First-principles data

| crystal | system | theory | remark | result |
|---|---|---|---|---|
| diamond (C) | substitutional Al atom neighboring the vacancy (Al_{C}–V_{C}), charge -2, spin 1/2, about C2h symmetry, nucleus: C with 4 C at 1.52 to 1.56 Å, 1.52 Å from the atom with the most spin, mean of 4 alike | PBEsol on HSE06 geometries | not a gapped ground state in this method | A_iso(¹³C) -3.33 MHz; axial component b of the carbon-13 hyperfine tensor (A∥ = a + 2b) 1.32 MHz; Voronoi spin population of the atom 0.007 electrons |
| 4H-SiC | C antisite on the Si site neighboring a Ga atom occupying a Si lattice site (C_{Si}–Ga_{Si}), 4H polytype, charge 0, spin 1/2, on the hexagonal site of Si and the quasi-cubic site of Si, about Cs symmetry, nucleus: C with 3 Si at 1.85 to 1.88 Å and 1 Ga at 1.98 Å, 3.28 Å from the atom with the most spin, mean of 2 alike | r2SCAN on HSE06 geometries | in a test radical the isotropic part was over 25% off the all-electron value | A_iso(¹³C) 10.1 MHz; axial component b of the carbon-13 hyperfine tensor (A∥ = a + 2b) 7.23 MHz |